1. 4H-carborundum, F$_\text{C}$, 4H polytype, hexagonal (h) C site, neutral, 1 unpaired electron, F relaxed off the site: r2SCAN F off-centering distance d$_{off}$ 0.76 Å
2. zinc-blende boron nitride, F$_\text{N}$, neutral: r2SCAN F off-centering distance d$_{off}$ 0.21 Å
3. zinc-blende boron monophosphide, F$_\text{P}$, neutral, F relaxed off the site: r2SCAN F off-centering distance d$_{off}$ 0.59 Å
4. InP (indium monophosphide), F$_\text{P}$, neutral, F relaxed off the site, like an interstitial beside a vacancy: r2SCAN F off-centering distance d$_{off}$ 1.16 Å